Calculated properties

crystal, space group, theory, result
orthorhombic Y6GeSe4, #63, r2SCAN+rVV10, mean Y Bader volume 18.2 Å^3; mean Ge Bader volume 38.1 Å^3; mean Se Bader volume 31.0 Å^3
tetragonal CaBi2, #141, r2SCAN+rVV10, 11 component of the elastic stiffness tensor in Voigt notation 75.0 GPa; 12 component of the elastic stiffness tensor in Voigt notation 43.3 GPa; 13 component of the elastic stiffness tensor in Voigt notation 26.4 GPa; 33 component of the elastic stiffness tensor in Voigt notation 57.9 GPa; 44 component of the elastic stiffness tensor in Voigt notation 15.3 GPa; 66 component of the elastic stiffness tensor in Voigt notation 34.7 GPa
tetragonal EuCu2Ge2, #139, r²SCAN, germanium 4s occupation number per atom 1.4; normalized first moment of the occupied Ge 4s projected density of states about EF -8.92 eV; germanium 4p occupation number per atom 3.1; normalized first moment of the occupied Ge 4p projected density of states about EF -3.09 eV
hexagonal Ti2VNi12Al, #187, r²SCAN, density of electronic states at εF 0.18 per eV per atom
tetragonal CaLaCoO4, #107, r2SCAN+U, effective mass of electrons 0.60 mₑ
rhombohedral LiGaGeO4, #148, r²SCAN, shear elastic modulus 35.2 GPa; modulus of elasticity in tension 92.5 GPa; Poisson's coefficient ν 0.31; ρ_calc 4.07 g cm⁻³; bulk modulus (K) 82.2 GPa; A^U 0.48
monoclinic C13H14O2, #4, r2SCAN+rVV10, atomic volume 8.6 Å^3/atom
orthorhombic La4PdGe, #59, r²SCAN, distance between the nearest lanthanum and palladium atoms 2.83 angstrom; distance between the nearest lanthanum and germanium atoms 3.20 angstrom; minimum La–La interatomic distance 3.23 angstrom
Mn3VCl8, R-3m, r2SCAN+U+rVV10, Néel point 19 K; magnetic transition temperature (MFA) 37 K; paramagnetic Curie–Weiss temperature -23 K; magnon bandwidth W 9.3 meV; maximum spin-wave velocity 0.41 km s⁻¹; minimum magnon velocity v_min 0.23 km s⁻¹
trigonal Cs2LaYSe4, #164, r2SCAN+rVV10, distance between the nearest yttrium and selenium atoms 2.92 angstrom; distance between the nearest lanthanum and selenium atoms 3.01 angstrom; distance between the nearest cesium and selenium atoms 3.59 angstrom
rhombohedral Pb3Bi2Te6, #166, r2SCAN+rVV10, lead 6s occupation number per atom 1.9; DOS-weighted average of E − E_VBM over occupied Pb 6s states -7.68 eV; lead 6p occupation number per atom 1.8; bismuth 6s occupation number per atom 2.0; DOS-weighted average of E − E_VBM over occupied Bi 6s states -10.88 eV; bismuth 6p occupation number per atom 2.6
orthorhombic RbLiPu2Se4, #63, r2SCAN+rVV10, effective mass of electrons 13.00 mₑ